crystal, symmetry, theory, result
CaMgSi2P4, #82, HSE06, calculated band gap 1.95 eV
HfZrAg, I4mm, r2SCAN, nearest-neighbour Hf–Ag distance 2.97 Å; nearest-neighbour Zr–Ag distance 3.06 Å
Cr2Pd6Pt, #69, r²SCAN with spin–orbit coupling, magnetocrystalline anisotropy K 0.81 MJ/m³; MAE 0.34 meV per magnetic atom
ZrTaCu, #129, r2SCAN, bulk modulus K 143 GPa